Computed values

When one Cu atom on free-standing monolayer 1H-MoS2 with two S vacancies, one in each face and as close as they can be, at 6% biaxial tension is calculated with r2SCAN+rVV10 (remark: not checked against measurements; leaving the opening costs more; this method shows no barrier at that structure), the barrier to pass through the sheet from where it lands is -0.03 eV.
We ran rev-vdW-DF2 on r2SCAN+rVV10 geometries on single Mo atom on freestanding 1T-PtS2 monolayer with two S vacancies at nearest sites on opposite faces (remark: not checked against measurements; the empty opening is metastable; a trap on the path costs more to leave; assumes that the spin changes freely; leaving the opening costs more) and found that its barrier to pass through the sheet from where it lands is 0.85 eV.
When single Mn atom on Se-deficient freestanding monolayer 1H-WSe2, one Se atom removed from the top surface is calculated with HSE06+rVV10 on r2SCAN+rVV10 geometries (remark: not checked against measurements; assumes that the spin changes freely), the barrier to pass through the sheet from where it lands (from above) is 4.48 eV and the barrier to pass through the sheet from where it lands (from below) is 2.33 eV.
We ran r2SCAN+rVV10 on Ga adatom on free-standing single-layer 1H-MoS2 with a 21.8° tilt boundary of 5- and 7-fold rings containing S-S bonds (remark: not checked against measurements; assumes that the spin changes freely) and found that its barrier to pass through the sheet from where it lands is 1.21 eV.
When one Sn atom on free-standing pristine monolayer 1H-MoS2 is calculated with RPBE on r2SCAN+rVV10 geometries (remark: not checked against measurements; assumes that the spin changes freely), the barrier to pass through the sheet from where it lands is 6.56 eV.
When Bi adatom on freestanding h-BN monolayer with one B vacancy and 3 O substituents on its rim is calculated with r2SCAN+rVV10 (remark: not checked against measurements; assumes that the spin changes freely), the barrier to pass through the sheet from where it lands is 6.15 eV.
When one sodium atom on a suspended hexagonal BN single layer with one boron monovacancy is calculated with rev-vdW-DF2 on r2SCAN+rVV10 geometries (remark: not checked against measurements; leaving the opening costs more), the barrier to pass through the sheet from where it lands is 3.02 eV.
We ran rev-vdW-DF2 on r2SCAN+rVV10 geometries on one Ta atom on a free-standing 1H-WSe2 monolayer with a top-bottom Se vacancy pair at the closest possible separation (remark: not checked against measurements; leaving the opening costs more) and found that its barrier to pass through the sheet from where it lands is 2.29 eV.
When one Ir atom on a substrate-free 1T-PtSe2 single layer with an isolated Se vacancy in the upper atomic plane of Se is calculated with HSE06+rVV10 on r2SCAN+rVV10 geometries (remark: not checked against measurements; may not be converged; from below, a trap on the path costs more to leave; assumes that the spin changes freely), the barrier to pass through the sheet from where it lands (from above) is 3.47 eV and the barrier to pass through the sheet from where it lands (from below) is 0.58 eV.
When single Ni atom on freestanding 1T-SnS2 monolayer with two S vacancies at nearest sites on opposite faces is calculated with r2SCAN+rVV10 (remark: not checked against measurements), the barrier to pass through the sheet from where it lands is 1.67 eV.
When one Y atom on a free-standing 1H-MoTe2 monolayer with a top-bottom Te vacancy pair at the closest possible separation is calculated with rev-vdW-DF2 on r2SCAN+rVV10 geometries (remark: not checked against measurements; a trap on the path costs more to leave; leaving the opening costs more), the barrier to pass through the sheet from where it lands is 0.93 eV.
We ran rev-vdW-DF2 on r2SCAN+rVV10 geometries on one Rh atom on free-standing pristine graphene (remark: not checked against measurements; assumes that the spin changes freely) and found that its barrier to pass through the sheet from where it lands is 8.14 eV.
We ran rev-vdW-DF2 on r2SCAN+rVV10 geometries on one Na atom on defect-free freestanding single-layer 1H-WSe2 (remark: not checked against measurements) and found that its barrier to pass through the sheet from where it lands is 6.05 eV.
When one Bi atom on a free-standing graphene monolayer with a divacancy and 4 substitutional N at its rim is calculated with rev-vdW-DF2 on r2SCAN+rVV10 geometries (remark: not checked against measurements), the barrier to pass through the sheet from where it lands is 3.68 eV.
We ran RPBE on r2SCAN+rVV10 geometries on one Na atom on free-standing graphene with a divacancy whose 4 rim atoms each carry one H (remark: not checked against measurements) and found that its barrier to pass through the sheet from where it lands is 1.80 eV.
We ran r2SCAN+rVV10 on one Ti adatom on unsupported graphene with one missing C atom, under 2% biaxial tension (remark: not checked against measurements; leaving the opening costs more) and found that its barrier to pass through the sheet from where it lands is 3.51 eV.
When single K atom on S-deficient freestanding monolayer 1H-TaS2, one S atom removed from the top surface is calculated with rev-vdW-DF2 (remark: not checked against measurements), the barrier to pass through the sheet from where it lands (from above) is 6.54 eV and the barrier to pass through the sheet from where it lands (from below) is 6.57 eV.
When one Cs atom on free-standing monolayer 1H-TaS2 with one Ta vacancy is calculated with r2SCAN+rVV10 on rev-vdW-DF2 geometries (remark: not checked against measurements; noisy, as this method makes the sheet falsely magnetic), the barrier to pass through the sheet from where it lands is 5.14 eV.
We ran rev-vdW-DF2 on r2SCAN+rVV10 geometries on one Hf atom on a substrate-free 1T-PtSe2 single layer with an isolated Se vacancy in the upper atomic plane of Se (remark: not checked against measurements; may not be converged; from below, a trap on the path costs more to leave) and found that its barrier to pass through the sheet from where it lands (from above) is 3.16 eV and its barrier to pass through the sheet from where it lands (from below) is 0.17 eV.
When one rhenium atom on a suspended hexagonal BN single layer with one boron monovacancy is calculated with RPBE on r2SCAN+rVV10 geometries (remark: not checked against measurements; leaving the opening costs more), the barrier to pass through the sheet from where it lands is 1.31 eV.
When one Li atom on free-standing monolayer h-BN with a 21.8° tilt boundary of pentagons and heptagons, with B-B bonds is calculated with rev-vdW-DF2 on r2SCAN+rVV10 geometries (remark: not checked against measurements), the barrier to pass through the sheet from where it lands (from above) is 2.62 eV and the barrier to pass through the sheet from where it lands (from below) is 2.35 eV.
When Pd adatom on free-standing single-layer 1H-MoS2 with a 21.8° tilt boundary of 5- and 7-fold rings containing Mo-Mo bonds is calculated with r2SCAN+rVV10 (remark: not checked against measurements), the barrier to pass through the sheet from where it lands is 2.13 eV.
We ran rev-vdW-DF2 on r2SCAN+rVV10 geometries on Y on free-standing 1L h-BN with an H-passivated single-ring hexavacancy, one H on each of its 6 edge atoms (remark: not checked against measurements; assumes that the spin changes freely) and found that its barrier to pass through the sheet from where it lands is 0.76 eV.
We ran r2SCAN+rVV10 on a single Cr atom on free-standing graphene with a divacancy whose rim is decorated with one H on each of its 4 atoms (remark: not checked against measurements; assumes that the spin changes freely) and found that its barrier to pass through the sheet from where it lands is 0.49 eV.